First-principles data

## La4Ge5Si2 (No. 10)
DFT (r2SCAN) results
ħω_p (intraband, unscreened): 3.20 eV
smallest eigenvalue of the unscreened plasma frequency tensor: 2.60 eV
energy of the lowest plasmon mode: 13.66 eV
Q_LSP (−ε′/ε″) at 633 nm: 0.20
solar absorptance of an opaque sample: 43 %
visible light transmission (VLT) through a 10 nm film: 27 %

## C6H5ClN2O (No. 14)
r²SCAN+rVV10 results
2p orbital population per N atom (occupied states): 3.9
occupied N 2p band center relative to the valence band maximum: -4.32 eV
3p orbital population per Cl atom (occupied states): 5.0
occupied Cl 3p band center relative to the valence band maximum: -2.70 eV

## AcCoAsO6 (No. 5)
r²SCAN+U results
theoretical E_gap: 1.82 eV

## WFe4Rh (No. 216)
DFT (r2SCAN) results
D(EF) with spin-orbit interaction: 0.58 per eV per atom
E_coh (SOC): 5.14 eV per atom

## MnPdPt2 (No. 139)
DFT (r2SCAN) results
3d orbital population per Mn atom (occupied states): 5.4
DOS-weighted average of E − EF over occupied Mn 3d states: -3.01 eV
4d orbital population per Pd atom (occupied states): 9.3
DOS-weighted average of E − EF over occupied Pd 4d states: -2.95 eV
5d orbital population per Pt atom (occupied states): 9.1
DOS-weighted average of E − EF over occupied Pt 5d states: -3.16 eV

## CuSiF6 (No. 2)
DFT (r2SCAN) results
elastic constant C44: 44.7 GPa
elastic constant C55: 39.5 GPa
elastic constant C66: 32.4 GPa
elastic constant C14: 18.6 GPa
elastic constant C15: -5.8 GPa
elastic constant C16: 6.6 GPa

## FePt6Cu2 (No. 136)
DFT (r2SCAN) results
ΔEf: -0.22 eV per atom

## Rb4Ag3Cl10 (No. 139)
r²SCAN+rVV10 results
reflectivity at 450 nm: 2 %
reflectivity at 550 nm: 8 %
reflectivity at 633 nm: 23 %
reflectivity at 650 nm: 28 %